DFT results

Task: estimate the r2SCAN meta-GGA result for NbCoCu4 (F-43m) (-3% biaxial strain in the (001) plane).
Answer: ΔE vs. the undeformed cell 25.41 meV/atom and average in-plane normal stress (+ tensile, − compressive) -11.63 GPa

Task: estimate the TPSS result for cubic antiperovskite Sr3SnO (-1% equibiaxial strain in (001)).
Answer: ΔE vs. the undeformed cell 1.704 meV/atom and average in-plane normal stress (+ tensile, − compressive) -1.018 GPa

Q: What does PET-OMat-S (machine-learned potential) give for VMnIrRh (Pmmm, No. 47) (+4.5% equibiaxial strain in (001))?
A: The ΔE vs. the undeformed cell is 50.92 meV/atom and the average in-plane normal stress (+ tensile, − compressive) is 12.27 GPa.

Q: What does EAM (force field) give for L10 NiFe (P4/mmm) (+2.25% shear strain between [001] and [100])?
A: The ΔE vs. the undeformed cell is 5.398 meV/atom and the stress in shear is 7.433 GPa.

Task: estimate the PET-MAD-S 1.6 (machine-learned potential) result for HfZrS3 (C2/m) (+1.6% uniaxial strain along [100]).
Answer: ΔE vs. the undeformed cell 1.948 meV/atom and uniaxial stress σ (positive in tension) 1.937 GPa

Q: What does MACE-MPA-0 (machine-learned potential) give for Cu4Zn2SiGeS8 (C2, No. 5) (under uniaxial strain of +3% in the [010] direction, other dimensions fixed)?
A: The ΔE vs. the undeformed cell is 5.053 meV/atom and the uniaxial stress σ (positive in tension) is 2.834 GPa.

Task: estimate the DFT (PBEsol) result for KNaBeGeCl6 (R3) (+2% biaxial strain in the (0001) plane, other dimensions held).
Answer: ΔE vs. the undeformed cell 0.859 meV/atom and average in-plane normal stress (+ tensile, − compressive) 0.629 GPa

Q: What does DFT (PBEsol) give for In2Ga3P4As (Cm, No. 8) (uniaxial strain ε = +2% along [100])?
A: The ΔE vs. the undeformed cell is 3.334 meV/atom and the uniaxial stress σ (positive in tension) is 2.424 GPa.

Task: estimate the DFT (PBEsol) result for Cd3Zn5S6Te2 (P3m1, No. 156) (+0.8% equibiaxial strain in (0001)).
Answer: ΔE vs. the undeformed cell 1.026 meV/atom and average in-plane normal stress (+ tensile, − compressive) 0.874 GPa

Task: estimate the PET-OMat-S (machine-learned potential) result for dicobalt boride (I4/mcm, No. 140) (under uniaxial strain of +1% in the [110] direction, other dimensions fixed).
Answer: ΔE vs. the undeformed cell 1.104 meV/atom and uniaxial stress σ (positive in tension) 4.068 GPa

Q: What does r2SCAN+D4 give for C18H4Cl4As4S4 (P-1) (+1.5% uniaxial strain along [001])?
A: The ΔE vs. the undeformed cell is 0.398 meV/atom and the uniaxial stress σ (positive in tension) is 0.522 GPa.

Q: What does r2SCAN meta-GGA give for V3W5 (Im-3m, No. 229) (uniaxial strain ε = +2.4% along [111]) (remark: doubtful)?
A: The ΔE vs. the undeformed cell is 5.919 meV/atom.